Calculated properties

| compound | system | method | remark | A_iso(¹⁷⁷Hf) [MHz] | ¹⁷⁷Hf anisotropic hyperfine parameter b (A∥ = a + 2b) [MHz] |
|---|---|---|---|---|---|
| m-HfO2 | Y_Hf–W_Hf center, charge -1, spin 1, about C1 symmetry, nucleus: Hf with 7 O at 2.04 to 2.24 Å, 3.4 Å from the atom with the most spin | PBEsol on HSE06 geometries | hardly checked against measurements for such a metal; the isotropic part lacks core polarization | 9.87 | 0.29 |